Computed values

Co2AlSi2 (P-3m1)
functional: r²SCAN
net spin moment: 0.0 μ_B/atom

Y3ScS6 (R-3)
functional: DD-RSH-CAM with spin-orbit coupling
computed band gap: 4.0 eV

Li2YSi2 (I4/mmm)
functional: r²SCAN+rVV10
modulus of elasticity in shear: 46 GPa
elastic modulus: 109 GPa

Al4V2O9 (P-3c1)
functional: r²SCAN+U
density ρ: 4.31 g cm⁻³
ΔE vs. competing phases: 36 meV/atom

inverse perovskite Ba3PbO (Pm-3m)
functional: r²SCAN
density ρ: 6.38 g cm⁻³
ΔE vs. competing phases: -55 meV/atom
cohesive energy: 3.96 eV per atom
density of states at the Fermi energy: 0.02 per eV per atom

KY(TeO3)2 (Pnma)
functional: Boltzmann equation in r²SCAN
proportion of κL due to wave-like phonon tunnelling at 300 K (Boltzmann equation, r2SCAN): 44.11 %
κL,max/κL,min at 300 K (r2SCAN, BTE): 2.19
κ_lat along the lowest-conductivity axis (T = 300 K, r²SCAN): 0.613 W/m·K
mean ratio of phonon line width to phonon frequency at 300 K (DFT-BTE, r2SCAN): 7.37 %
average lattice thermal conductivity at 300 K from the Boltzmann transport equation with r2SCAN: 0.89 W/m·K

stannite Cu2HgSiTe4 (I-42m)
functional: Boltzmann equation in r²SCAN+rVV10
proportion of κL due to wave-like phonon tunnelling at 300 K (Boltzmann equation, r2SCAN): 3.21 %
κL,max/κL,min at 300 K (r2SCAN, BTE): 1.27
minimum over directions of the lattice thermal conductivity κl at 300 K from r2SCAN Boltzmann transport: 2.21 W/m·K
mean ratio of phonon line width to phonon frequency at 300 K (DFT-BTE, r2SCAN): 2.16 %
average κ_lat (r2SCAN+vdW, 300 K): 2.61 W/m·K

ZnBiAs (P1)
functional: r²SCAN+rVV10
volume per atom: 25 Å3/atom

Sr2Ta5O9 (201) surface (P4/mmm)
functional: r²SCAN
E_surf: 1.5 J m-2

Cd3BeS4 (Pmn21), temperature: 300
functional: Boltzmann equation in r²SCAN+rVV10
average lattice thermal conductivity at 300 K from the Boltzmann transport equation with r2SCAN: 5.30 W/m·K
minimum over directions of the lattice thermal conductivity κl at 300 K from r2SCAN Boltzmann transport: 4.70 W/m·K
κL,max/κL,min at 300 K (r2SCAN, BTE): 1.21
mean ratio of phonon line width to phonon frequency at 300 K (DFT-BTE, r2SCAN): 1.28 %
proportion of κL due to wave-like phonon tunnelling at 300 K (Boltzmann equation, r2SCAN): 1.94 %

TaTe3 (Cmcm)
functional: rev-vdW-DF2
net spin moment: 0.0 μ_B/atom

Ni2V4O9 (Cc)
functional: Boltzmann equation in the hybrid HSE06
coherence (tunnelling) conductivity normalised to total κL at 300 K (HSE06 + BTE): 8.16 %
mean frequency-normalised phonon linewidth at 300 K from HSE06 Boltzmann transport: 1.63 %

TaNbO2N2 (P21)
functional: r²SCAN
density ρ: 8.64 g cm⁻³
ΔE vs. competing phases: 0 meV/atom
cohesive energy: 7.03 eV per atom

Hf5B6 (Cmmm)
functional: r²SCAN
E_form: -0.9 eV per atom

Pd3Se4 (C2/m)
functional: r²SCAN
E_form: -0.3 eV per atom

NbMn2 Laves phase
functional: r²SCAN
computed band gap: 0.0 eV

As8Se3 (R-3m)
functional: r²SCAN+D4
mean interband contribution to Im ε between 800 and 2500 nm: 16.6

Zr3TaFe8 (0001) surface (R3m)
functional: r²SCAN
E_surf: 2.4 J m-2

YZnGe (P63/mmc), (11-28) surface
functional: r²SCAN
WF: 3.9 eV

Pd8Se (I4/mmm)
functional: r²SCAN
modulus of elasticity in shear: 22 GPa
elastic modulus: 64 GPa

Sc2Ni2Zn (Immm)
functional: r²SCAN
r2SCAN λ⟨ω²⟩ with spin-orbit correction where applied: 141 meV²
ω_log: 18.2 meV

L12 Fe3Ga, transition: Curie
functional: r²SCAN linear response
linear-response mean-field estimate of the Curie point: 1805 K
θCW (linear response): 1805 K
spin-wave bandwidth (linear response): 524 meV

1T-NbSe2
functional: r²SCAN+rVV10, with independent particles
film extinction coefficient at 365 nm: 1.12
index of refraction of the film at 365 nm: 2.89

BaSn3O4 (P-62c)
functional: G0W0 from r²SCAN
computed smallest vertical QP gap minus fundamental QP gap (G₀W₀ without e–h interaction): 0.00 eV